r2SCAN-D4//PBE0-D3(BJ) predicts that the gas-phase reaction GeMe2(OMe)2 → GeMe2(OMe) + OMe (remark: not checked against measurements) has a bond dissociation enthalpy at 298 K of 365.1 kJ/mol.
HSE06-D3(BJ)//r2SCAN+rVV10 with a CCSD(T) cluster correction predicts that the etch step (*O)2Si(OH)2 + H2O(g) → (*O)Si(OH)3 + *OH (H2O breaking the Si-O back bond; once the site has reacted with 1 H2O) on OH-terminated SiO2(101) (α-cristobalite, single silanols, 4.9 OH nm⁻²) (1.63 nm² supercell) (remark: not checked against measurements) has an adsorption energy ΔE_ads of the unreacted species (more negative = more strongly bound) of -0.71 eV and a ΔE (separated reactants → product) of -0.11 eV.
r²SCAN predicts that interstitial O in amorphous InGaZnO4 (cooled at 270 K/ps) (at a site where it rests at charge 0 as a peroxide ion, with O bonded to Zn at 2.02 Å, Ga at 2.06 Å, and O bonded to Ga at 1.98 Å, Zn at 2.03 Å) (remark: a learned potential made the glass; not checked against measurements, and a related check on crystals missed; one site in one model; includes a lasting rearrangement of the glass) has an ε(0/2-) − Ev of 0.49 eV.
detailed balance with unit sticking on r2SCAN+rVV10//rev-vdW-DF2 gives Al(Me-amd)(C2H5)2 adsorbed on Al/Sc-terminated Al3Sc(111) (Me-amd: N,N'-dimethylacetamidinate) (remark: the same calculation in rev-vdW-DF2 missed its lab check on binding energies) a base-10 logarithm of the desorption rate constant in s⁻¹ at 200 °C of 5.9, a base-10 logarithm of the desorption rate constant in s⁻¹ at 300 °C of 8.6 and a base-10 logarithm of the desorption rate constant in s⁻¹ at 400 °C of 10.4.
r2SCAN+rVV10 gives the reaction [C2H5S]* + HfCl4 → Cl* + [C2H5S]HfCl3 at a full inhibitor layer of ethanethiol (bound by EtSH → C2H5S* + ½ H2; 6.1 per nm²) on clean (111) facet of Cu (1.48 nm² surface unit cell) an atoms-in-molecules (AIM) charge of the reacting Cu atom at the transition state of 0.15 e, an atoms-in-molecules (AIM) charge of the reacting S atom at the transition state of -0.52 e, an atoms-in-molecules (AIM) charge of the reacting Hf atom at the transition state of 2.39 e and an atoms-in-molecules (AIM) charge of the reacting Cl atom at the transition state of -0.62 e.
PBEsol + non-self-consistent spin-orbit coupling on rescaled r2SCAN geometries gives a freestanding 0.79 nm thick membrane with (001) surface orientation, made of tetragonal Mo2N (space group I4_1/amd, No. 141) (12 atomic layers, 300 K, current along the less conductive in-plane <100> axis) (remark: not checked against measurements) a ballistic electrical conductance per unit width with a rigid -0.2 eV shift of the Fermi level of 6.65 G₀/nm, a ballistic electrical conductance per unit width with a rigid -0.1 eV shift of the Fermi level of 5.08 G₀/nm, a ballistic electrical conductance per unit width with a rigid +0.1 eV shift of the Fermi level of 4.25 G₀/nm and a ballistic electrical conductance per unit width with a rigid +0.2 eV shift of the Fermi level of 4.92 G₀/nm.
scalar-relativistic ωB97M-V gives an isolated neutral Be–Kr atom pair (state: lowest found, energy reference: free atoms) (remark: not checked against measurements) a potential energy of interaction with the atoms 0.8 Å apart of 89.81 eV, a potential energy of interaction with the atoms 0.9 Å apart of 61.13 eV, a potential energy of interaction with the atoms 1 Å apart of 41.63 eV, a potential energy of interaction with the atoms 1.1 Å apart of 28.26 eV, a potential energy of interaction with the atoms 1.2 Å apart of 19.21 eV and a potential energy of interaction with the atoms 1.3 Å apart of 13.15 eV.
r²SCAN gives an O atom (bonded to 3 Ga; 3.20 Å from the defect) at interstitial H (charge +1; as a hydroxyl; nearest metals Zn at 2.3 Å, Zn at 2.5 Å, In at 2.7 Å, Ga at 2.9 Å and Ga at 3.0 Å) in amorphous In-Ga-Zn oxide (In:Ga:Zn = 2:2:1) (remark: not checked against measurements; a learned potential made the glass; includes a lasting rearrangement of the glass; without the cell's charged background, about 0.2 eV higher per unit of positive charge; with the core hole its sign may differ) an initial-state O 1s core-level shift (CLS) from the mean O binding energy in the defect-free film of 0.77 eV and an initial-state O 1s core-level binding energy shift relative to the same atom in the defect-free structure of 0.22 eV.
RPBE at r2SCAN's lattice gives the Au_Si–C_Si pair in diamond cubic Si (space group Fd-3m, No. 227) (charge +1, Cs but nearly C3v symmetry, local vibrational mode: the 2nd highest of 2) an ω_harm (64-site cell, 1 k-point) of 604 cm^-1.
r²SCAN gives regular Si–O bond near the interface between amorphous SiO2 and amorphous ZrO2 on top of it (1.4 Å into the amorphous SiO2 from interface 1, total charge 0, reaction: Si-O + H2 → Si-H + H-O) (remark: one path at one site in one model; the products have a lower arrangement; not checked against measurements) a final-state energy on the reaction path, measured from the unreacted neutral site and isolated H2 of 2.96 eV.
ωB97M-V//ωB97X-D3(BJ) gives the gas-phase dissociation PbH⁺ → Pb + H⁺ (remark: not checked against measurements; an atom's spin-orbit lowering may be too small) a dissociation energy (T = 0 K) of 8.19 eV.
PBEsol ΔSCF on r2SCAN+rVV10 geometries gives a C atom (in CO; bonded to O, and to Al of the surface) of the adsorbed product of the step Ru(dmbd)(CO)3 → Ru(dmbd)(CO)2* + CO* (dmbd = 2,3-dimethylbutadiene) on uncovered (111) face of aluminum (θ = 0.91 nm⁻²) (remark: its lab check passed, but had no case like this; the product may have lower forms) a C 1s core-electron binding energy (CEBE) from EF on a scale anchored to one measured line of 285.75 eV.
optB88-vdW//rev-vdW-DF2 gives the reaction Ir(CF3C(O)CC(CF3)O)* → Ir* + CF3C(O)CC(CF3)O* on Ir(111) (remark: the same calculation in rev-vdW-DF2 missed its lab check) a reaction barrier measured from the adsorbed reactant of 0.95 eV.
rev-vdW-DF2 predicts that Ti(NH2)Br* on N/Ti-terminated TiN(100) (remark: this method missed its lab check) has a formation energy relative to Ti(s), HBr(g), NH3(g) and H2(g) of -2.92 eV.
r²SCAN gives the Si_Ru substitution at the CSL Σ9 (221)[1-10] symmetric tilt boundary in RuAl (CsCl structure) (Ru-site substitution at the loosest site, GB area per solute 0.80 nm²) (remark: not checked against measurements; the solute relaxes over 1 Å off that site) a segregation energy relative to a substitutional site in bulk RuAl (negative = favorable segregation) of -0.29 eV.
ωB97M-V//ωB97X-D3(BJ) predicts that loss of Cl⁻ from gaseous NbO2Cl⁻ to give NbO2 (remark: not checked against measurements) has a dissociation energy (T = 0 K) of 3.65 eV.
scalar-relativistic ωB97M-V predicts that an isolated pair of neutral V and Ge atoms (lowest electronic state found, head-on collision, by centre-of-mass energy) (remark: not checked against measurements) has an internuclear separation at closest approach for E = 1000 eV of 0.532 angstrom and an internuclear separation at closest approach for E = 3000 eV of 0.3739 angstrom.
rev-vdW-DF2 predicts that the surface reaction CoH(PF3)_ads → CoH_ads + PF3_ads over Co(0001) has a dTS(Co-F), breaking bond of 3.43 angstrom, a magnitude of the TS imaginary frequency with the slab atoms held fixed of 78 cm^-1, a net atomic Bader charges summed over the adsorbate in the transition state of -0.29 e and a ZPVE correction to the forward barrier height of -0.01 eV.
HSE06-D3(BJ)//r2SCAN+rVV10 gives the reaction Hf(NMe2)4 → Hf(NMe2)3* + NMe2* (opening one of the surface's Si-N bonds; Hf(NMe2)4 = tetrakis(dimethylamido)hafnium) on amorphous Si3N4 with 4.3 F and 4.3 NH per nm² (1.16 nm² cell) (remark: r2SCAN+rVV10 missed its lab check on barriers; crowded by its periodic images; its edge-sharing tetrahedra may be unusually reactive; one patch of a glass that a learned potential made; the saddle may be that of another motion; the slab has a lower form) an activation barrier from the adsorbed state of 0.38 eV and a saddle-point energy relative to the isolated reactants of -1.12 eV.
HSE predicts that an O vacancy (charge +1; the missing O was bonded to 3 In; nearest metals In at 2.0 Å, In at 2.1 Å, In at 2.5 Å, Zn at 3.4 Å and Ga at 3.5 Å) in amorphous In-Ga-Zn oxide (In:Ga:Zn = 2:3:1) (remark: not checked against measurements; a learned potential made the glass) has an E(q) − [E(q+1) + E(q−1)]/2 (positive means charge state q is never stable) of 0.77 eV.
r²SCAN predicts that a Zn atom (bonded to 5 O; 3.68 Å from the defect) at interstitial H (charge -1; as H on metal; nearest metals Zn at 1.7 Å, Zn at 1.7 Å, Zn at 2.7 Å, In at 2.9 Å and Zn at 3.0 Å) in amorphous In-Ga-Zn oxide (In:Ga:Zn = 1:1:2) (remark: not checked against measurements; a learned potential made the glass; usually not the lowest form at this charge; without the cell's charged background, about 0.2 eV higher per unit of positive charge; with the core hole its sign may differ) has an initial-state Zn 1s core-level shift (CLS) from the mean Zn binding energy in the defect-free film of -0.03 eV and an initial-state Zn 1s core-level binding energy shift relative to the same atom in the defect-free structure of -0.13 eV.
RPBE//rev-vdW-DF2 predicts that the reaction Ni(iPr-amd)2* → Ni(CH3CH(CH3)NC(CH2)NCH(CH3)CH3)(iPr-amd)* + H* on Ni/Si-terminated NiSi(111) (iPr-amd: N,N'-diisopropylacetamidinate) has a reaction barrier measured from the adsorbed reactant of 1.39 eV and an apparent activation energy relative to the gas-phase reactant of 1.29 eV.
CCSD(T)//ωB97X-D3(BJ) gives gaseous SnH2(OH2) (name: aquadihydridotin) (remark: not checked against measurements) a vertical ionization energy of 8.31 eV, an adiabatic ionization energy (cation is a weakly bound complex of fragments) of 7.12 eV, a vertical electron affinity EA_v of 0.22 eV, an adiabatic EA with the anion optimized to a complex of weakly interacting fragments of 1.13 eV and a vertical photodetachment energy of the anion (loosely associated fragments) of 1.57 eV.
LDA predicts that a stack of α-In2Se3-type In2S3 (fourfold side up), α-In2Se3-type In2S3 (fourfold side down) and α-In2Se3-type In2S3 (fourfold side down) (bottom to top) in AcBbA BcCaB CaAbC stacking (site letters run upward through the stack, cations lowercase and anions uppercase) (remark: not checked against measurements) has an a (fixed at the monolayer value) of 3.824 angstrom.